r²SCAN+rVV10 predicts that a surface Ta atom (bonded to H and 10 Ta, and to C of the adsorbate; 0.1 Å above the adsorbate-free surface's top heavy atom; one of 4 alike) beside reacted Pt(MeCp)Me3 (split into C8H13Pt (on Ta) and CH3 (on Ta)) on clean Ta(110) (adsorbed at an areal density of 0.81/nm²) (remark: other products may be lower) has a bond length d(Ta-H) of 2.10 Å, a shortest Ta-Ta bond distance of 2.79 Å, a maximum bond distance r_max(Ta–Ta) of 3.35 Å and a substrate–adsorbate bond distance d(Ta–C) of 2.44 Å.